compound; symmetry; system; functional; remark; surface energy per unit area [J/m^2]
intermetallic Ca8Mg2In(100); Imm2, orthorhombic; 8.2 Å thick layer; PBEsol; -; 0.57
In2AlNAs2; I-4m2; (100) surface, 4.0 Å film; r2SCAN; -; 0.58
intermetallic Hf2FeCu(110); Fm-3m, cubic; 8.9 Å thick layer; r2SCAN+rVV10; doubtful: it includes the strain energy of another functional's geometry; 2.23
silver sulfide (AgS2); Pa-3, cubic; (001) surface, 15.3 Å thick layer; LDA; doubtful: it includes the strain energy of another functional's geometry; 0.45
yttrium zirconium arsenide (YZrAs); P4/nmm, tetragonal; (100) surface, 10.2 Å thick layer; PBEsol; -; 1.55
InGa2As2Sb(010); Cm, monoclinic; 4.2 Å thick layer; HSE06; -; 0.43
rubidium mercury tin iodide (Rb2Hg2SnI4); I4/mmm, tetragonal; (101) surface, 6.3 Å thick layer; rMS-RPBEl; doubtful: it includes the strain energy of another functional's geometry; 0.02
YAsTe(001); Pnma, orthorhombic; 8.0 Å thick layer; PBEsol; -; 0.93
intermetallic Mg4AgGa5(110); P4/mmm, tetragonal; 8.5 Å thick layer; PBEsol; -; 0.79
SrAgCrTe3; P21/m; (001) surface, 9.4 Å film; optB88-vdW; doubtful: it includes the strain energy of another functional's geometry; 0.52
Y2Zr2N3; C2/m; (001) surface, 11.1 Å film; r2SCAN; -; 1.80
SrGa5; P6/mmm; (11-20) surface, 9.1 Å film; r2SCAN+SOC; doubtful: it includes the strain energy of another functional's geometry; 0.64
intermetallic AgCu5Zn4(110); P4/mmm, tetragonal; 8.3 Å thick layer; HSE06; doubtful: it includes the strain energy of another functional's geometry; 1.11
lithium silver carbide (LiAgC2); P-6m2, hexagonal; (11-20) surface, 5.6 Å thick layer; r2SCAN; -; 0.33
ErPdAsP(100); P4/nmm, tetragonal; 3.9 Å thick layer; PBEsol+SOC; -; 1.01
intermetallic Nb2V3Fe(10-10); P63/mmc, hexagonal; 4.3 Å thick layer; PBEsol; -; 2.98
vanadium nickel silicide (VNiSi); Pnma, orthorhombic; (100) surface, 8.9 Å thick layer; PBEsol+SOC; -; 3.23
intermetallic Ta3Ni2(110); I4/mmm, tetragonal; 8.9 Å thick layer; r2SCAN; -; 2.60
Ba4PI5; C2/m; (100) surface, 10.1 Å film; PBEsol; -; 0.09
magnesium mercury zinc sulfide (MgHgZn2S4); R3m, rhombohedral; (11-20) surface, 9.8 Å thick layer; PBEsol; -; 0.39
IrPdGe2; Pmn21; (010) surface, 11.1 Å film; r2SCAN; -; 1.94
MgAgInSe3; Cm; (010) surface, 4.2 Å film; PBEsol; -; 0.32
Mg2STe(110); I-42d, tetragonal; 4.3 Å thick layer; HISS; doubtful: it includes the strain energy of another functional's geometry; 0.39
trigonal dilithium hexafluorozirconate(10-11); -; 6.3 Å thick layer; HSE06; -; 0.30